compound & space group & case & method & result \\
\hline
delafossite copper indium oxide & - & +2.25% (11$\bar{2}$0) biaxial strain & PET-OMAD-S (machine-learned potential) & energy difference ΔE with respect to the unstrained lattice 10.53 meV per atom; mean in-plane stress (negative in compression) 5.459 GPa \\
NbVC & P3m1 & +4.5% (11$\bar{2}$0) biaxial strain & MACE-MPA-0 (machine-learned potential) & energy difference ΔE with respect to the unstrained lattice 57.49 meV per atom; mean in-plane stress (negative in compression) 15.19 GPa \\
ZrSi$_{2}$O$_{6}$ & C222 & +2.4% (001) biaxial strain & DFT-PBE & energy difference ΔE with respect to the unstrained lattice 5.824 meV per atom; mean in-plane stress (negative in compression) 2.349 GPa \\
Cd$_{3}$ZnSe$_{4}$ & Pm & +2.4% strain applied along the [100] axis & Stillinger-Weber (force field) & energy difference ΔE with respect to the unstrained lattice 4.250 meV per atom; uniaxial stress (tension positive) 2.154 GPa \\